DFT results

formula & symmetry & functional & N(E$_F$) [per eV per atom] \\
\hline
Ba$_4$SrBi$_3$O$_{12}$ & #229 & DFT (r2SCAN) & 0.14 \\